Q: What does harmonic transition-state theory on RPBE//rev-vdW-DF2 give for the surface reaction HCl(ads) → Cl(ads) + H(ads) on tetragonal MoSi₂(112) (Si-terminated, N precoverage 9.7 nm⁻²) (1.24 nm² cell) (remark: the surface itself rearranges; the layer rearranges into a lower form than its reference; the layer has a lower arrangement that the search missed; the barrier may be too high, as the path starts above the reactants' lowest state; may include a further rebuilding of the surface)?
A: The log10 of the reverse rate coefficient in s⁻¹ per surface site at 300 °C, for unit coverages of the reacting species is -8.2.

Task: estimate the r²SCAN result for H at an interstitial site in amorphous Ga-Zn oxide (Ga:Zn = 1:5 at. ratio) (charge -1, with H bonded to Zn at 1.62 Å, Zn at 1.71 Å, and 2.53 Å from the nearest O) (remark: a learned potential made the glass; this method's wavenumbers just missed their lab check).
Answer: ω_max of H (harmonic) 1577 1/cm and q_Bader(H) -0.42 e

Task: estimate the r²SCAN+rVV10//rev-vdW-DF2 result for WCl₂ adspecies on the Si termination of tetragonal WSi₂(112) (remark: the same calculation in rev-vdW-DF2 missed its lab check).
Answer: E_form (ref. W(s), HCl(g), H₂(g)) -2.42 eV

Q: What does r²SCAN+rVV10 give for one Mo atom on free-standing monolayer 1H-MoS2 with one Mo vacancy (where it lands)?
A: The Mo Bader charge is 1.33 e, the m_Hirshfeld(Mo) is 0.00 μ_B, the spin moment of the whole cell (N↑ − N↓) is 0 μ_B, the distance of closest approach between Mo and S atoms is 2.40 angstrom and the shortest Mo-Mo distance is 3.17 angstrom.

Task: estimate the ωB97M-V//ωB97X-D3(BJ) result for the gas-phase abstraction IrH(CO)4 + CH3 → Ir(CO)4 + CH4.
Answer: Eckart tunneling correction factor for the highest transition state at 100 °C 1, Eckart tunneling correction factor for the highest transition state at 200 °C 1, Eckart tunneling correction factor for the highest transition state at 300 °C 1 and Eckart tunneling correction factor for the highest transition state at 400 °C 1

Q: What does PBE0-D3(BJ)//ωB97X-D3(BJ) give for the gas-phase dissociative ionization e⁻ + NHMe → CH2=NH + H⁺ + 2 e⁻ (parent molecule: methylaminyl radical) (remark: not checked against measurements)?
A: The thermodynamic threshold energy at 0 K is 15.09 eV.

Task: estimate the ωB97M-V/C-PCM//B3LYP-D4 result for the aqueous NbO(OH)₂-ONbO(OH)₂ + HF reaction (Nb–O cleavage, Nb₂O₅ cluster model) (3 further explicit waters, etchant at 1 mol/L, a path on which the metal first binds the new group) (remark: this method missed its lab check; a lower path may exist; the metal has fewer neighbors than in many solids, so may react far more easily than its film; the metal may hold too few waters; ωB97M-V's barriers on metals are below measured ones; forms with a further bridge, which can be much lower, were left out).
Answer: effective activation Gibbs energy at 25 °C (maximum rise above the lowest preceding minimum, reactants and off-path minima included) 89.4 kJ mol⁻¹ and log10 of the reaction rate per bond in 1/s from the Eyring equation at 25 °C with 1 M etchant -2.9

Q: What does r²SCAN+rVV10 give for a slab of Pca2_1 Hf₀.₅Zr₀.₅O₂(111) in contact on both sides with the (111) surface of short-circuited copper electrodes (6 cation planes thick, ordered alloy, fcc Cu strained to fit the film, abrupt single-domain model, polarization counted from cubic fluorite) (remark: the same calculation in HSE06 missed its lab check; the electrode is strained by up to 5.7%)?
A: The EC − EF at the interface that the polarisation points away from is 1.66 eV, the φBn at the interface where P points from the film into the electrode is 1.55 eV, the Φp (P pointing away from the interface) is 2.93 eV and the EF − EV at the interface that the polarisation points towards is 3.04 eV.